First-principles data

180° domain wall on the (100) plane of Pca2_1 ZrO₂, half-unit-cell shift of the polar layers, tetragonal pattern preserved, -2% biaxial strain transverse to the polar axis | r2SCAN+rVV10 (remark: not checked against measurements) | computed band gap (of a single domain, on the supercell's k-mesh): 4.4 eV | computed band gap (with the walls, on the supercell's k-mesh): 4.3 eV | valence band edge relative to a single domain's: 0.04 eV | conduction band edge relative to a single domain's: 0.01 eV
amorphous SiO2 with 4.1 OH per nm², inhibitor layer of imidazole (bound by imidazole → imidazole*), 1.45 nm² cell | ωB97M-V//r2SCAN+rVV10 (remark: r2SCAN+rVV10 missed its lab check on layers' densities and losses; one patch of a glass that a learned potential made; the slab has a lower form; this layer may not form) | reaction energy per added molecule (from 0 to 0.7 per nm²): -1.26 eV | reaction energy per added molecule (from 0.7 to 1.4 per nm²): -0.90 eV | reaction energy per added molecule (from 1.4 to 2.1 per nm²): -1.03 eV | reaction energy per added molecule (from 2.1 to 2.8 per nm²): -1.03 eV | reaction energy per added molecule (from 2.8 to 3.4 per nm²): -0.88 eV | reaction energy per added molecule (from 3.4 to 4.1 per nm²): -0.94 eV
(1,5-cyclooctadiene)(ethylcyclopentadienyl)iridium adsorbed on bare Ir(111), coverage 0.63 per nm², intact | rev-vdW-DF2 (remark: the same calculation in r2SCAN+rVV10 missed its lab check) | adsorption energy (negative if bound): -1.25 eV
OH adsorbed on Al-terminated θ-CuAl₂(001), periodic surface cell of 1.46 square nanometres | rev-vdW-DF2 (remark: not checked against measurements; the surface itself rearranges; at best metastable in rev-vdW-DF2; may be far too high, as forms that rebuild the surface were set aside) | mean formation energy per adsorbate (16.4 per nm², against H2O(g) and H2(g)): -1.34 eV
beta-Si3N4 in P63/m, C on Si's site next to Ge on Si's site, charge -2 | r2SCAN (remark: such values missed their lab check) | initial-state N 1s binding-energy shift from the perfect crystal (one atom 0.6 Å from the defect's centre): -0.47 eV | initial-state Si 2p binding-energy shift from the perfect crystal (one atom 2.3 Å from the defect's centre): -1.19 eV | initial-state N 1s binding-energy shift from the perfect crystal (one atom 2.3 Å from the defect's centre): -0.45 eV | initial-state N 1s binding-energy shift from the perfect crystal (one atom 2.6 Å from the defect's centre): -3.30 eV | initial-state N 1s binding-energy shift from the perfect crystal (one atom 2.7 Å from the defect's centre, the lower in value of 2 sorts there): -1.16 eV | initial-state N 1s binding-energy shift from the perfect crystal (one atom 2.7 Å from the defect's centre, the higher in value of 2 sorts there): -1.00 eV
cyclo[C(CH)CH(O)CHCCCH]* → CHCCHCCCHCHO* on Ru(10-11) | rev-vdW-DF2 (remark: not checked against measurements) | reaction energy (each species adsorbed separately): -0.56 eV
D513 Cu2Al3(11-20) under a thin melt-quenched TiN layer, surface cell of 142 Å², layer of 44 atoms/nm², ensemble average over 2 samples | PBEsol + Boltzmann transport (remark: the same calculation in r2SCAN missed its lab check on pure metals; a learned potential made the layer; so thin a layer can crystallize, which makes the result depend on the cell; a wider cell would probably scatter more) | diffuseness 1 - p of electron scattering (share of drift momentum lost, 0 if specular): 0.810 | added resistivity times thickness per surface of a thick film (averaged over current directions): 21.81 μΩ cm nm | added resistivity times thickness per surface of a thick film (current along [0001]): 26.29 μΩ cm nm | added resistivity times thickness per surface of a thick film (current along [1-100]): 17.30 μΩ cm nm
gas-phase dissociative electron attachment e⁻ + Ti(SMe)4 → Ti(SMe)3 + SMe⁻ | PBE0-D3(BJ)//ωB97X-D3(BJ) (remark: not checked against measurements) | thermochemical threshold energy at 0 K: 1.24 eV
hydroxylated (1-102) surface of α-Al₂O₃ with OH coverages of 4.1 nm⁻² (terminal) and 4.1 nm⁻² (bridging), surface O atom (bonded to H and Al, and to Hf of the adsorbate; 0.1 Å above the adsorbate-free surface's top heavy atom; one of 2 alike) beside the adsorbed product of the step O-H* + HfCl4 → O-HfCl3* + HCl, adsorption density 0.82 nm⁻² | r2SCAN on r2SCAN+rVV10 geometries (remark: the product may have lower forms) | Bader charge of O (ground state): -1.42 e | Bader charge of O (with the core hole, counting its charge): -0.89 e | range of the initial-state O 1s shifts over the like atoms (highest less lowest): 0.23 eV
Si DB with three O nearest neighbours near the Si(001)/SiO₂ interface (model #3), 3.6 Å into the amorphous SiO2 from interface 2, total charge +1, reaction: Si-H + H on an anion → bare Si + H2 | HISS (remark: one path at one site in one model; the same calculation in HSE06 missed its lab check) | energy of the initial state relative to the neutral dangling bond alone, H2 in the gas and a hole at the valence edge of Si: -0.97 eV | energy of the transition state relative to the neutral dangling bond alone, H2 in the gas and a hole at the valence edge of Si: -0.12 eV | energy of the final state relative to the neutral dangling bond alone, H2 in the gas and a hole at the valence edge of Si: -0.55 eV
Al in Fm-3m, cleavage through a sheet of Ta on Al sites in the (111) plane, 3.63 Ta per nm² or 1 per 4 primitive cells of the plane, neutral cell, cut between atomic planes 2.30 Å apart | r2SCAN+rVV10 on r2SCAN geometries (remark: not checked against measurements) | change in the rigid work of separation per Ta atom (from the pure crystal's): 0.66 eV | peak traction (in rigid separation, estimated at r2SCAN's peak opening): 16.4 GPa | relative change in the peak traction (from the pure crystal's, estimated at r2SCAN's peak opening): 17.1 %
wurtzite ZnO, nitrogen interstitial (Nᵢ), charge +3, atom: Zn with 4 O at 1.84 to 2.16 Å and 1 Zn at 2.75 Å, 2.6 Å from the defect | r2SCAN ΔSCF (remark: such values missed their lab check, which had only other elements; metastable, as the same atoms form a lower defect) | core-level Zn 2p binding-energy shift (relative to the perfect crystal): 2.37 eV | initial-state part of the Zn 2p shift (relative to the perfect crystal): 2.64 eV | final-state (screening) part of the Zn 2p shift (relative to the perfect crystal): -0.27 eV
W(CO)₆ adsorbed on clean Si(100)-(2×2), primitive cell, buckled dimers, undissociated, 0.85 molecules/nm² | r2SCAN+rVV10 (remark: at best metastable, as a reacted form is lower in r2SCAN+rVV10) | deformation energy of the surface: 0.47 eV | deformation energy of the adsorbate: 2.45 eV | interaction energy of the deformed adsorbate and surface: -3.66 eV | nonlocal dispersion term of the adsorption energy: -0.46 eV
copper atom replacing rhodium at the Σ3 [1-10](112) symmetric tilt grain boundary in RhAl of CsCl type, segregation site: most open Rh, boundary area per solute atom = 0.87 nm² | r2SCAN (remark: not checked against measurements) | segregation energy from a substitutional site in bulk RhAl (negative if bound): -0.16 eV
HfO₂ (Pca2₁) doped with Ce at 25% of the cation sublattice, cell and ions relaxed to zero stress, single Hf₂₄Ce₈O₆₄ SQS cell, single-domain state, 1 along the long axis, 3 along P measured from the fluorite phase | HSE06 (remark: not checked against measurements) | elastic constant C11: 317 GPa | elastic constant C22: 402 GPa | elastic constant C33: 398 GPa | elastic constant C23: 145 GPa | elastic constant C13: 110 GPa | elastic constant C12: 137 GPa
the gas-phase dissociative electron attachment e⁻ + GeH3(SMe) → GeH2(SMe)⁻ + H | CCSD(T)//ωB97X-D3(BJ) (remark: not checked against measurements) | thermochemical threshold energy at 0 K: 1.46 eV